First-principles data

We ran PBEsol on HSE06 geometries on the gallium–vacancy complex (Ga_Al–V_O) in α-Al₂O₃ (charge -1, spin 1/2, about C1 symmetry, nucleus: O with 4 Al at 1.85 to 2.01 Å, 2.95 Å from the atom with the most spin) and found that its ¹⁷O hyperfine coupling (A_xx + A_yy + A_zz)/3 is -34.9 MHz, its ¹⁷O anisotropic HFCC A_aniso (A∥ = A_iso + 2A_aniso) is -3.37 MHz, its C_Q(¹⁷O) is 2.31 MHz and its site spin magnetisation (Voronoi-cell integration) is 0.030 electrons.
When S on O's site next to Sr on Hf's site in monoclinic HfO2 [P21/c] (charge +1, spin 1/2, on the O site with 3 Hf at a mean 2.08 Å, about C1 symmetry, nucleus: O with 4 Hf at 2.12 to 2.28 Å, 2.8 Å from the atom with the most spin) is calculated with DD-PBE0 on HSE06 geometries (remark: this charge is never the stable one), the ¹⁷O hyperfine coupling (A_xx + A_yy + A_zz)/3 is -4.54 MHz, the ¹⁷O anisotropic HFCC A_aniso (A∥ = A_iso + 2A_aniso) is -2.20 MHz, the C_Q(¹⁷O) is -1.07 MHz and the site spin magnetisation (Voronoi-cell integration) is 0.013 electrons.
When barium at the zirconium position in m-O₂Zr (charge -1, spin 1/2, about C1 symmetry, nucleus: O with 2 Zr at 2.01 to 2.08 Å, 1 O at 2.05 Å and 1 Ba at 2.46 Å, 2.05 Å from the atom with the most spin) is calculated with PBEsol on HSE06 geometries (remark: this charge is never the stable one), the ¹⁷O hyperfine coupling (A_xx + A_yy + A_zz)/3 is -45.5 MHz, the ¹⁷O anisotropic HFCC A_aniso (A∥ = A_iso + 2A_aniso) is -65.9 MHz, the C_Q(¹⁷O) is -5.85 MHz and the site spin magnetisation (Voronoi-cell integration) is 0.408 electrons.